First-principles data

Within r2SCAN, a neutral K vacancy in Rb3KAu2Sb2 (Pm) (32-atom cell) is found to have an average outward breathing displacement of the defect's nearest neighbours of -0.027 Å and a greatest distance moved by any host atom of 0.780 Å. Within PET-OMat-S (machine-learned potential), Ge-site Ga (Ga_Ge) in Pd7AlGe2 (I4/mmm) (1 out of 6) is found to have a substitutional energy of -0.07 eV.